First-principles data

optB88-vdW//r²SCAN+rVV10 predicts that the reaction MoCl5 → MoCl4* + Cl* on bare Pt(111) (1.07 nm² cell) (remark: r2SCAN+rVV10 missed its lab check on barriers; includes a change of the surface's moments; its electronic state is in doubt) has an activation barrier (from the adsorbed state) of 0.15 eV.

DFT (r2SCAN) predicts that an In atom (bonded to 6 O; 2.97 Å from the defect) at interstitial H (charge -1; as a hydroxyl; nearest metals Zn at 2.5 Å, Ga at 2.6 Å, Ga at 2.6 Å, Zn at 2.7 Å and In at 3.0 Å) in amorphous InGaZnO₄ (remark: not checked against measurements; a learned potential made the glass; it may ionize in a larger cell; metals trap two of the electrons, and in HSE06 such forms are almost never as stable as charge +1; includes a lasting rearrangement of the glass; without the cell's charged background, about 0.2 eV higher per unit of positive charge; with the core hole its sign may differ) has an initial-state In 1s binding-energy shift (relative to its element's mean in the defect-free film) of -0.06 eV and an initial-state In 1s binding-energy shift (relative to the same atom without the defect) of 0.24 eV.

harmonic transition-state theory on rev-vdW-DF2 predicts that *AlH₂Br → *AlHBr + *H over Mo(110) (remark: this method missed its lab check on barriers; a bond is so stretched that an adsorbate may be little more than its pieces) has a log10 of the backward rate constant in s⁻¹ (300 °C, per site at unit coverages) of 10.3.

r²SCAN+rVV10 gives an unsupported 6-cation-layer Hf₀.₅Zr₀.₅O₂ (100) slab cleaved from the centrosymmetric orthorhombic Pbcn phase (indexed on a 4.9 × 5.7 × 5.2 Å cell, Hf and Zr in alternate planes, in-plane lattice relaxed, with areas as cut, bare) (remark: not checked against measurements) a mean bond length of O bound to 2 cations (at the surface) of 1.96 Å, a mean Bader charge of O bound to 2 cations (at the surface) of -1.22 e, a mean bond length of O bound to 3 cations (at the surface) of 2.09 Å and a mean Bader charge of O bound to 3 cations (at the surface) of -1.31 e.

RPBE//r²SCAN+rVV10 predicts that the ligand transfer F* + SiCl4 → Cl* + SiFCl3, which hands Cl to a top Al atom (originally bonded to 3 O and 3 F) on surface-fluorinated α-Al₂O₃(0001), 15.3 F nm⁻² (1.37 nm^2 surface supercell) (remark: not checked against measurements) has an adsorption energy before reaction (negative if bound) of 0.19 eV and a reaction energy (from the separated reactants to the separated products, in the surface's lowest form found) of 0.83 eV.

RPBE//rev-vdW-DF2 gives the reaction MoF4* → MoF3* + F* on Si-terminated hexagonal MoSi2(10-11) (remark: the surface itself rearranges; the top lies below the separated reactants or products) an activation barrier from the adsorbed reactant of -0.03 eV.

PBE0-D3(BJ) gives the gas-phase reaction Ti(OH)3 → Ti(OH)2 + OH (remark: not checked against measurements) a bond dissociation enthalpy at 298 K of 482.0 kJ/mol and a reaction entropy at 298 K and 1 bar of 134 J/(mol K).

PBEsol with a finer k-mesh on r²SCAN+rVV10 geometries gives a short-circuited NbN(111)/ZnO(0001)/NbN(111) capacitor with a wurtzite film and N-terminated electrodes (MFM stack with abrupt interfaces, single-domain FE of 8 cation layers, rock-salt-phase NbN strained to the FE lattice) (remark: the same calculation in r2SCAN+rVV10 missed its lab check; an electrode reconstructed; sensitive to the k-mesh; carriers spilled into the film in r2SCAN+rVV10, so barriers and fields reflect a pinned band edge, not the interface; includes any change in the interface's bonding) a change in the electron barrier on polarization switching (pointing away from the electrode minus toward it) of -0.54 eV.